DFT results

an isolated pair of neutral Ne and Ca atoms (lowest electronic state found, head-on collision, by centre-of-mass energy) was studied in scalar-relativistic r2SCAN (remark: not checked against measurements), where its minimum approach distance at an energy of 1000 eV equals 0.3901 Å and its minimum approach distance at an energy of 3000 eV equals 0.2375 Å.
an isolated pair of neutral Ba and Ta atoms (lowest electronic state found, head-on collision, by centre-of-mass energy) was studied in scalar-relativistic LDA (remark: not checked against measurements; lacks spin-orbit coupling, which matters here), where its minimum approach distance at an energy of 1 eV equals 2.042 Å, its minimum approach distance at an energy of 3 eV equals 1.942 Å, its minimum approach distance at an energy of 10 eV equals 1.766 Å, its minimum approach distance at an energy of 30 eV equals 1.542 Å and its minimum approach distance at an energy of 100 eV equals 1.262 Å.
an isolated system of one neutral cobalt atom and one neutral bromine atom (lowest-energy electronic solution found, head-on encounter, energy as ECM) was studied in scalar-relativistic LDA (remark: not checked against measurements), where its minimum approach distance at an energy of 1 eV equals 1.600 Å, its minimum approach distance at an energy of 3 eV equals 1.541 Å, its minimum approach distance at an energy of 10 eV equals 1.412 Å, its minimum approach distance at an energy of 30 eV equals 1.230 Å, its minimum approach distance at an energy of 100 eV equals 0.997 Å and its minimum approach distance at an energy of 300 eV equals 0.791 Å.
Within scalar-relativistic ωB97M-V, an isolated pair of neutral P and Tl atoms (lowest electronic state found, head-on collision, by centre-of-mass energy) (remark: not checked against measurements) is found to have a minimum approach distance at an energy of 300 eV of 0.840 Å, a minimum approach distance at an energy of 1000 eV of 0.599 Å and a minimum approach distance at an energy of 3000 eV of 0.4177 Å.
an isolated system of one neutral germanium atom and one neutral tungsten atom (lowest-energy electronic solution found, head-on encounter, energy as ECM) was studied in scalar-relativistic CCSD(T) (remark: not checked against measurements; lacks spin-orbit coupling, which matters here), where its minimum approach distance at an energy of 1 eV equals 1.843 Å, its minimum approach distance at an energy of 3 eV equals 1.764 Å, its minimum approach distance at an energy of 10 eV equals 1.599 Å and its minimum approach distance at an energy of 100 eV equals 1.126 Å.
an isolated pair of neutral Be and Ca atoms (lowest electronic state found, head-on collision, by centre-of-mass energy) was studied in scalar-relativistic LDA (remark: not checked against measurements), where its minimum approach distance at an energy of 1 eV equals 2.094 Å, its minimum approach distance at an energy of 3 eV equals 1.693 Å, its minimum approach distance at an energy of 10 eV equals 1.252 Å, its minimum approach distance at an energy of 30 eV equals 0.970 Å, its minimum approach distance at an energy of 100 eV equals 0.696 Å and its minimum approach distance at an energy of 300 eV equals 0.458 Å.
Within scalar-relativistic MP2, an isolated system of one neutral potassium atom and one neutral bismuth atom (lowest-energy electronic solution found, head-on encounter, energy as ECM) (remark: not checked against measurements; lacks spin-orbit coupling, which matters here) is found to have a minimum approach distance at an energy of 1 eV of 2.465 Å, a minimum approach distance at an energy of 3 eV of 2.203 Å, a minimum approach distance at an energy of 10 eV of 1.831 Å, a minimum approach distance at an energy of 30 eV of 1.517 Å and a minimum approach distance at an energy of 100 eV of 1.185 Å.
Within scalar-relativistic r2SCAN, an isolated system of one neutral zirconium atom and one neutral niobium atom (lowest-energy electronic solution found, head-on encounter, energy as ECM) (remark: not checked against measurements; r2SCAN's free Zr atom has a configuration that isn't the lowest in CCSD(T)) is found to have a minimum approach distance at an energy of 1 eV of 1.719 Å, a minimum approach distance at an energy of 3 eV of 1.664 Å, a minimum approach distance at an energy of 10 eV of 1.541 Å, a minimum approach distance at an energy of 30 eV of 1.367 Å, a minimum approach distance at an energy of 100 eV of 1.133 Å and a minimum approach distance at an energy of 300 eV of 0.905 Å.
an isolated system of one neutral sulfur atom and one neutral iron atom (lowest-energy electronic solution found, head-on encounter, energy as ECM) was studied in scalar-relativistic CCSD(T) (remark: not checked against measurements), where its minimum approach distance at an energy of 1 eV equals 1.565 Å, its minimum approach distance at an energy of 3 eV equals 1.503 Å, its minimum approach distance at an energy of 10 eV equals 1.347 Å, its minimum approach distance at an energy of 30 eV equals 1.138 Å, its minimum approach distance at an energy of 100 eV equals 0.886 Å and its minimum approach distance at an energy of 300 eV equals 0.687 Å.
Within scalar-relativistic CCSD(T), an isolated pair of neutral Ne and Cr atoms (lowest electronic state found, head-on collision, by centre-of-mass energy) (remark: not checked against measurements) is found to have a minimum approach distance at an energy of 1000 eV of 0.402 Å and a minimum approach distance at an energy of 3000 eV of 0.2507 Å.
an isolated pair of neutral Si and Sr atoms (lowest electronic state found, head-on collision, by centre-of-mass energy) was studied in scalar-relativistic Hartree-Fock (remark: not checked against measurements), where its minimum approach distance at an energy of 1000 eV equals 0.516 Å and its minimum approach distance at an energy of 3000 eV equals 0.3381 Å.
an isolated Sr⁰–Sr⁰ atom pair (lowest-energy electronic solution found, head-on encounter, energy as ECM) was studied in scalar-relativistic LDA (remark: not checked against measurements), where its minimum approach distance at an energy of 1000 eV equals 0.635 Å and its minimum approach distance at an energy of 3000 eV equals 0.4547 Å.
Within scalar-relativistic PBE0, an isolated system of one neutral krypton atom and one neutral silver atom (lowest-energy electronic solution found, head-on encounter, energy as ECM) (remark: not checked against measurements) is found to have a minimum approach distance at an energy of 1000 eV of 0.664 Å and a minimum approach distance at an energy of 3000 eV of 0.4706 Å.
Within scalar-relativistic MP2, an isolated system of one neutral nickel atom and one neutral ruthenium atom (lowest-energy electronic solution found, head-on encounter, energy as ECM) (remark: not checked against measurements; less sure, as one determinant describes the pair poorly; far from CCSD(T), as second order isn't enough) is found to have a minimum approach distance at an energy of 30 eV of 1.238 Å.
an isolated system of one neutral zirconium atom and one neutral platinum atom (lowest-energy electronic solution found, head-on encounter, energy as ECM) was studied in scalar-relativistic MP2 (remark: not checked against measurements; lacks spin-orbit coupling, which matters here; far from CCSD(T), as second order isn't enough), where its minimum approach distance at an energy of 1 eV equals 1.704 Å, its minimum approach distance at an energy of 3 eV equals 1.664 Å and its minimum approach distance at an energy of 10 eV equals 1.561 Å.
Within scalar-relativistic MP2, an isolated system of one neutral vanadium atom and one neutral cesium atom (lowest-energy electronic solution found, head-on encounter, energy as ECM) (remark: not checked against measurements) is found to have a minimum approach distance at an energy of 3 eV of 1.999 Å, a minimum approach distance at an energy of 100 eV of 1.138 Å, a minimum approach distance at an energy of 300 eV of 0.873 Å, a minimum approach distance at an energy of 1000 eV of 0.617 Å and a minimum approach distance at an energy of 3000 eV of 0.4374 Å.